DFT results

Ca3Au2Ga7 (R-3m, No. 166) / r2SCAN / PDOS(EF) of calcium 3d orbitals per eV per atom of Ca: 0.36 / PDOS(EF) of gold 5d orbitals per eV per atom of Au: 0.077 / PDOS(EF) of gallium 4s orbitals per eV per atom of Ga: 0.062 / PDOS(EF) of gallium 4p orbitals per eV per atom of Ga: 0.31
Ti2Fe3 (I4/mmm, No. 139) / r2SCAN / PDOS(EF) of titanium 3d orbitals per eV per atom of Ti: 0.44 / PDOS(EF) of iron 3d orbitals per eV per atom of Fe: 0.58
Ag2SnSbSe4 (I4/mmm, No. 139) / r2SCAN+rVV10 / PDOS(EF) of silver 4d orbitals per eV per atom of Ag: 0.25 / PDOS(EF) of tin 5s orbitals per eV per atom of Sn: 0.17 / PDOS(EF) of tin 5p orbitals per eV per atom of Sn: 0.19 / PDOS(EF) of antimony 5s orbitals per eV per atom of Sb: 0.045 / PDOS(EF) of antimony 5p orbitals per eV per atom of Sb: 0.30 / PDOS(EF) of selenium 4p orbitals per eV per atom of Se: 0.46
AuZn (I41/amd, No. 141) / r2SCAN / PDOS(EF) of gold 5d orbitals per eV per atom of Au: 0.039 / PDOS(EF) of zinc 3d orbitals per eV per atom of Zn: 0.004
Ba3Au3Ga (C2/m, No. 12) / r2SCAN / PDOS(EF) of barium 5d orbitals per eV per atom of Ba: 0.77 / PDOS(EF) of gold 5d orbitals per eV per atom of Au: 0.051 / PDOS(EF) of gallium 4s orbitals per eV per atom of Ga: 0.047 / PDOS(EF) of gallium 4p orbitals per eV per atom of Ga: 0.75
W2Fe3Pt4 (C2/m, No. 12) / r2SCAN / PDOS(EF) of tungsten 5d orbitals per eV per atom of W: 0.39 / PDOS(EF) of iron 3d orbitals per eV per atom of Fe: 0.51 / PDOS(EF) of platinum 5d orbitals per eV per atom of Pt: 0.19
La12Fe5C15 (P-62m) / r2SCAN / PDOS(EF) of lanthanum 5d orbitals per eV per atom of La: 0.26 / PDOS(EF) of lanthanum 4f orbitals per eV per atom of La: 0.042 / PDOS(EF) of iron 3d orbitals per eV per atom of Fe: 0.26 / PDOS(EF) of carbon 2p orbitals per eV per atom of C: 0.086
Li3Cr2PaSe6 (C2/m, No. 12) / r2SCAN / PDOS(EF) of chromium 3d orbitals per eV per atom of Cr: 0.66 / PDOS(EF) of protactinium 6d orbitals per eV per atom of Pa: 0.064 / PDOS(EF) of protactinium 5f orbitals per eV per atom of Pa: 0.97 / PDOS(EF) of selenium 4p orbitals per eV per atom of Se: 0.12
Ca2Co6P5 (I4/mmm) / r2SCAN / PDOS(EF) of calcium 3d orbitals per eV per atom of Ca: 0.24 / PDOS(EF) of cobalt 3d orbitals per eV per atom of Co: 0.63 / PDOS(EF) of phosphorus 3p orbitals per eV per atom of P: 0.19
Hf2RuB2 (P4/mbm, No. 127) / r2SCAN / PDOS(EF) of hafnium 5d orbitals per eV per atom of Hf: 0.34 / PDOS(EF) of ruthenium 4d orbitals per eV per atom of Ru: 0.39 / PDOS(EF) of boron 2p orbitals per eV per atom of B: 0.090
BiCuNiO4 (Imma, No. 74) / r2SCAN+U / PDOS(EF) of bismuth 6s orbitals per eV per atom of Bi: 0.002 / PDOS(EF) of bismuth 6p orbitals per eV per atom of Bi: 0.001 / PDOS(EF) of copper 3d orbitals per eV per atom of Cu: 0.39 / PDOS(EF) of nickel 3d orbitals per eV per atom of Ni: 0.011 / PDOS(EF) of oxygen 2p orbitals per eV per atom of O: 0.036
HfPdPtCu (I-4m2, No. 119) / r2SCAN / PDOS(EF) of hafnium 5d orbitals per eV per atom of Hf: 0.67 / PDOS(EF) of palladium 4d orbitals per eV per atom of Pd: 0.093 / PDOS(EF) of platinum 5d orbitals per eV per atom of Pt: 0.11 / PDOS(EF) of copper 3d orbitals per eV per atom of Cu: 0.095
LaMgAu2Al2 (P-3m1, No. 164) / r2SCAN / PDOS(EF) of lanthanum 5d orbitals per eV per atom of La: 1.23 / PDOS(EF) of lanthanum 4f orbitals per eV per atom of La: 0.076 / PDOS(EF) of gold 5d orbitals per eV per atom of Au: 0.098 / PDOS(EF) of aluminum 3p orbitals per eV per atom of Al: 0.53
NiPt (Cm) / r2SCAN / PDOS(EF) of nickel 3d orbitals per eV per atom of Ni: 0.82 / PDOS(EF) of platinum 5d orbitals per eV per atom of Pt: 0.52
SrCu2 (I41/amd, No. 141) / r2SCAN / PDOS(EF) of strontium 4d orbitals per eV per atom of Sr: 0.52 / PDOS(EF) of copper 3d orbitals per eV per atom of Cu: 0.067
Zr2Pt9Au (P4/mmm, No. 123) / r2SCAN / PDOS(EF) of zirconium 4d orbitals per eV per atom of Zr: 0.23 / PDOS(EF) of platinum 5d orbitals per eV per atom of Pt: 0.67 / PDOS(EF) of gold 5d orbitals per eV per atom of Au: 0.26